Computed values

LAK on r²SCAN geometries predicts that an O atom (bonded to 4 In at 2.06 to 2.54 Å) in non-crystalline In-Ga oxide of metal composition In:Ga = 3:1 (quenched, defect-free, sample ID 3) (remark: such values missed their lab check; a learned potential made the glass) has a nuclear quadrupole coupling constant C_Q of ¹⁷O of 1.67 MHz.

r²SCAN+rVV10 gives MeSH adsorbed on Co(0001), with a full layer of H in fcc hollows (coverage 1.19 per nm², intact) a surface preparation energy (distortion to the adsorption geometry) of 0.01 eV, a distortion energy of the adsorbate, E_dist,ads of 0.00 eV, an interaction energy between the distorted adsorbate and distorted surface of -0.32 eV, an E_c^nl contribution to E_ads of -0.21 eV, a zero-point energy change upon adsorption (ΔZPE) of 0.02 eV and a highest-frequency harmonic mode of the adsorbate of 3136 cm⁻¹.

HSE06-D3(BJ)//r²SCAN+rVV10 gives the reaction N-H* + Hf(NMe2)4 → N-Hf(NMe2)3* + HNMe2 (Hf(NMe2)4 = tetrakis(dimethylamido)hafnium) at a full inhibitor layer of (dimethylamino)trimethylsilane (bound by SiMe3(NMe2) + H* → SiC3H9* + C2H7N; 2.0 per nm²), less one molecule per cell, on β-Si3N4(0001) with 6.0 OH and 6.0 NH per nm² (1.50 nm² cell) (remark: not checked against measurements; an unconfirmed saddle; other bonds change too; the slab has a lower form) a transition-state level, with the zero of energy at the separated reactants of 0.02 eV, a ΔE‡ (from the adsorbed state) of 1.38 eV and a change in transition-state energy on inhibition, inhibited minus uninhibited, most favourable site on each surface of 0.35 eV.

rev-vdW-DF2 predicts that the reaction Ta(N(CH3)2)(NH2)* → Ta(N(CH3)2)(NH)* + H* on N-terminated ε-TaN(10-11) (remark: this method missed its lab check) has an E_a from the adsorbed reactant of 0.84 eV.

PBE0-D3(BJ)/SMD//B3LYP-D4 predicts that the aqueous cleavage of the Si-C bond of Si(OH)3-CH2SiH3 (a cluster model of SiC or SiCO) by acid hydrolysis with H3O⁺ (1 further explicit water, etchant at 1 mol/L, dissociative path) (remark: this method missed its lab check; the change with temperature is unreliable; with so few waters the separated reactants lie too high, so the etchant seems too reactive) has a log10 of the per-bond transition state theory rate in s⁻¹ at 80 °C in 1 M etchant of -9.6 and a log10 of the per-bond transition state theory rate in s⁻¹ at 160 °C in 1 M etchant of -6.9.

harmonic transition-state theory on RPBE//rev-vdW-DF2 gives the reaction CH3OH* + F* → CH3O* + HF* on Mo(110) precovered with 10.7 F per nm² (1.12 nm² cell) (remark: the layer rearranges into a lower form than its reference; the layer rearranges into a higher form than its reference, and a lower one may exist; the layer has a lower arrangement that the search missed) a log10 of the forward rate constant in s⁻¹ at 200 °C, per site at unit coverages of 13.0, a log10 of the forward rate constant in s⁻¹ at 300 °C, per site at unit coverages of 13.1 and a log10 of the forward rate constant in s⁻¹ at 400 °C, per site at unit coverages of 13.1.

r²SCAN+rVV10 predicts that Al substituting for Zr paired with an O vacancy at the 180° domain wall on (100) in polar orthorhombic (Pca2₁) ZrO2 (with the tetragonal pattern reversed and the polar layers in register, charge +1, defect at (0, 0, 0) and (0.25, -0.25, -0.25) of the non-polar parent's cell, 3-fold O site, one defect per 51 Å² of wall) (remark: not checked against measurements; the defect partly reverses its neighbours; the defect changes its form as the wall passes; uncorrected for its images' field, which can attract the wall) has an unsigned energy difference of the defect between the two domains of 0.369 eV.

PBE0-D3(BJ)/SMD//B3LYP-D4 with 12 explicit outer waters gives the reaction of [Ni(H2O)6]²⁺ with H2P2O7²⁻ in water to give [Ni(H2P2O7)(H2O)5] and H2O (ligand, in any protonation state: pyrophosphate) (remark: the same calculation in ωB97M-V/SMD missed its lab check; the method's mean absolute error on like measurements is 2.2 log units) a log10 of the association constant at 25 °C of 6.5.